Task: estimate the r²SCAN result for F3 O4 P1 Sn3 (R3).
Answer: elastic constant (C11) 32.5 GPa, elastic constant (C12) 6.5 GPa, elastic constant (C13) 7.2 GPa, elastic constant (C33) 62.1 GPa, elastic constant (C44) 15.1 GPa and elastic constant (C14) 5.0 GPa

Q: What does r²SCAN give for LaNiAs (P63/mmc)?
A: The band centre from the Fermi level (filled shells, As 4s) is -11.23 eV, the electrons per atom (filled shells, As 4p) is 3.8 and the band centre from the Fermi level (filled shells, As 4p) is -3.40 eV.

Q: What does r2SCAN+rVV10 give for S2 Se4 V1 W2 (P3m1)?
A: The site moments (V) is 1.01 μB.

Q: What does r²SCAN give for IrAl3 (P63/mmc)?
A: The permittivity at 633 nm (ε1) is 13 and the permittivity at 633 nm (ε2) is 9.0.

Q: What does r2SCAN+rVV10 give for Na2PbHgBr6 (R3)?
A: The electron density of states mass is 2.1 m_e, the effective density of conduction states at 300 K is 7.7e+19 per cm³, the distance to the next conduction band is 2.11 eV, the hole mass is 1.6 m_e, the hole density of states mass is 3.6 m_e and the effective density of valence states at 300 K is 1.7e+20 per cm³.

Task: estimate the r2SCAN+rVV10 result for ordered AlSeI0.5Br0.5 (Cm).
Answer: quadrupole coupling size (Br) 239 MHz and highest NQR line (Br) 120 MHz

Task: estimate the r2SCAN+U+rVV10 result for F3 H9 N3 V1 (P21/c).
Answer: effective density of valence states at 300 K 5.8e+20 per cm³, distance to the next valence band of its spin 0.00 eV and distance to the valence top of the other spin 2.57 eV

Task: estimate the r²SCAN result for CoCr2Se4 (C2/m).
Answer: mean Bader basin volume (Co) 11.4 Å³, mean Bader basin volume (Cr) 10.5 Å³ and mean Bader basin volume (Se) 25.1 Å³

Q: What does r2SCAN+rVV10 give for C20H12Cl4N2O2 (P-1)?
A: The energy above hull is 329 meV/atom, the cohesive energy is 5.16 eV/atom and the density is 1.66 g/cm³.

Task: estimate the r2SCAN+rVV10 result for Cl9 Rb2 Ta3 (C2/m).
Answer: electrons per atom (filled shells, Rb 4p) 6.0, band centre from the valence band top (filled shells, Rb 4p) -11.02 eV, electrons per atom (filled shells, Ta 5d) 3.5, band centre from the valence band top (filled shells, Ta 5d) -3.17 eV, electrons per atom (filled shells, Cl 3p) 5.4 and band centre from the valence band top (filled shells, Cl 3p) -4.48 eV

Task: estimate the r²SCAN result for B1 Ga2 Ir2 Sr2 (C2/m) (remark: metallic, and in good metals electrons carry most of the heat).
Answer: bulk over shear modulus 1.60, longitudinal sound speed 3.51 km/s, transverse sound speed 2.05 km/s, mean sound speed 2.27 km/s, Debye temperature 245 K and minimum lattice thermal conductivity 0.56 W/(m K)

Q: What does r2SCAN+rVV10 give for Ba2 Bi1 Ir1 N1 (P4/mmm)?
A: The mean Bader charge (Ba) is 1.30 e, the mean Bader charge (Ir) is -0.14 e, the mean Bader charge (Bi) is -1.22 e and the mean Bader charge (N) is -1.23 e.

Task: estimate the r²SCAN result for Se1 Si1 U1 (I4/mmm).
Answer: volume 22 Å³ per atom

Task: estimate the r²SCAN result for B2 Ru5 Si1 V2 (P4/mbm).
Answer: states at the Fermi level per eV per atom of its element (V 3d) 0.69, states at the Fermi level per eV per atom of its element (Ru 4d) 0.30, states at the Fermi level per eV per atom of its element (Si 3p) 0.055 and states at the Fermi level per eV per atom of its element (B 2p) 0.060

Q: What does r²SCAN give for Mg2 Pt3 Rh1 Si4 (P-4m2)?
A: The resistivity times mean free path along worst axis is 33.4 ×10⁻¹⁶ Ω m².

Q: What does r²SCAN give for ordered SrMg1.5Zn0.5Ge2 (P-4m2)?
A: The colour CIELAB (L*) is 70, the colour CIELAB (a*) is 1, the colour CIELAB (b*) is -11 and the colour CIELAB (C*) is 12.